Computed values

Cu2O5Sn2 in P1, #1
functional: r2SCAN+rVV10
remark: the magnetic order is undecided
magnetization M: 0.01 μB per atom